Calculated properties

When a (100)-oriented surface of V$_{3}$W$_{3}$Mo$_{2}$ (Immm) (film thickness 4.6 Å) is calculated with HSE06, the work function is 4.18 eV.
We ran HSE06 on a (110)-oriented surface of CaZrIr$_{2}$ (P4/mmm) (film thickness 6.8 Å) and found that its work function is 3.79 eV.
We ran r²SCAN on a (110)-oriented surface of ScZrP$_{2}$ (P4/mmm) (film thickness 7.9 Å) and found that its work function is 3.65 eV.
We ran GGA-PBEsol on a (001)-oriented surface of V$_{11}$Ru (Immm) (film thickness 12.5 Å) and found that its work function is 4.86 eV.